Calculated properties

zinc gold rhodium oxide ZnAu2RhO4 [P2/m], compare: mixture; PBE; V_atom (PBE): 12.90 Å³/atom; energy of formation calculated with the PBE functional: -0.653 eV atom⁻¹